| Crystal | Space group | Functional | Result |
|---|---|---|---|
| Zr2PdCu3In2 | P-4m2 | r2SCAN | λ 0.23; share of the total EPC constant due to the three lowest-frequency phonon branches 30 %; T_c 0.00 K; anisotropic superconducting transition temperature 0.00 K; electronic specific heat coefficient γ including electron-phonon enhancement 5.3 mJ/(K² mol of formula units); DOS at E_F summed over both spin channels 0.23 per eV per atom |
| tetragonal B3Fe5 | #140 | PBEsol | λ_ep (minority spin) 0.90; transport e-ph coupling strength of minority-spin electrons 0.92 |